DFT results

| Crystal | Space group | Method | Formation energy per atom [eV atom⁻¹] | observed |
|---|---|---|---|---|
| La2Pt3Si | P21/m | DFT (r2SCAN) | -1.2 | - |
| Ti4CN3 | Pm-3m | DFT (r2SCAN) | -1.7 | - |
| MgZn2As2 | P-3m1 | r2SCAN+rVV10 | -0.4 | - |
| ε-Bi2O3 | - | DFT (r2SCAN) | -1.3 | Bi2O3 (P21/c): formation enthalpy = -577 kJ/mol (298 K) |
| Hf3AlC2 MAX phase | - | r2SCAN+rVV10 | -0.9 | - |
| Na2Ta4O11 | R-3c | r2SCANh | -3.0 | - |
| SrLaNiRuO6 | Pc | DFT (r2SCAN) | -2.3 | - |
| Cu2HgSnTe3S | Cm | DFT (r2SCAN) | -0.2 | - |
| Sc3CoC4 | Immm | r2SCAN+rVV10 | -0.6 | - |
| Pt2AlO6 | P42/mnm | DFT (r2SCAN) | -1.4 | - |
| Au3SnP7 | P21/m | DFT (r2SCAN) | -0.1 | - |
| YAlTeO6 | P-31c | DFT (r2SCAN) | -2.6 | - |